Calculated properties

We ran r2SCAN+rVV10 with HSE06 band edges on the C2/c Nb2O5(001)/C2/c BiVO4(110) heterointerface and found that its valence-band edge of the film above that of the substrate is -1.31 eV and its conduction-band edge of the film above that of the substrate is -0.341 eV. We ran r2SCAN+rVV10 with HSE06 band edges on the F-43m AlP(100)/P-43m Cu3NbS4(100) heterointerface, coincidence cell 2 and found that its valence-band edge of the film above that of the substrate is 1.32 eV and its conduction-band edge of the film above that of the substrate is 1.01 eV. When I41/a CaWO4(001) on Fm-3m BaTe(100) is calculated with r2SCAN+rVV10 with HSE06 band edges, the valence-band edge of the film above that of the substrate is -3.90 eV and the conduction-band edge of the film above that of the substrate is -0.365 eV. We ran r2SCAN+rVV10 with HSE06 band edges on the P4_12_12 SiO2(100)/F-43m ZnSe(110) heterointerface and found that its valence-band edge of the film above that of the substrate is -2.35 eV and its conduction-band edge of the film above that of the substrate is 2.86 eV. We ran r2SCAN+rVV10 with HSE06 band edges on R3m MoS2(0001) on Fm-3m SnTe(100) and found that its valence-band edge of the film above that of the substrate is -1.12 eV and its conduction-band edge of the film above that of the substrate is 0.0327 eV. We ran r2SCAN+rVV10 with HSE06 band edges on the F-43m ZnTe(110)/P2/c InNbO4(110) heterointerface and found that its valence-band edge of the film above that of the substrate is 2.74 eV and its conduction-band edge of the film above that of the substrate is -0.0945 eV. When the I4/mmm Li2CN2(100)/P6_3mc CdSe(10-10) heterointerface is calculated with r2SCAN+rVV10 with HSE06 band edges, the valence-band edge of the film above that of the substrate is -0.298 eV and the conduction-band edge of the film above that of the substrate is 3.16 eV. When the I-42d ZnSnAs2(100)/I-4 Cu2ZnGeTe4(100) heterointerface is calculated with r2SCAN+rVV10 with HSE06 band edges, the valence-band edge of the film above that of the substrate is -0.308 eV and the conduction-band edge of the film above that of the substrate is -0.0540 eV. We ran r2SCAN+rVV10 with HSE06 band edges on the Pnma SrCO3(001)/P6_3/mmc WSe2(0001) heterointerface and found that its valence-band edge of the film above that of the substrate is -0.667 eV and its conduction-band edge of the film above that of the substrate is 4.32 eV. We ran r2SCAN+rVV10 with HSE06 band edges on the Cmc2_1 Bi2SiO5(100)/P2/c GdTaO4(001) heterointerface (remark: 4f levels left out) and found that its valence-band edge of the film above that of the substrate is 0.262 eV and its conduction-band edge of the film above that of the substrate is -1.60 eV. We ran r2SCAN+rVV10 with HSE06 band edges on the R-3 CaSnO3(0001)/I4/mmm K2HgO2(001) heterointerface and found that its valence-band edge of the film above that of the substrate is -0.402 eV and its conduction-band edge of the film above that of the substrate is 1.11 eV. We ran r2SCAN+rVV10 with HSE06 band edges on the Pnnm RuSb2(010)/I4/mmm Bi2O2Se(112) heterointerface, coincidence cell 2 and found that its valence-band edge of the film above that of the substrate is 0.747 eV and its conduction-band edge of the film above that of the substrate is 0.320 eV.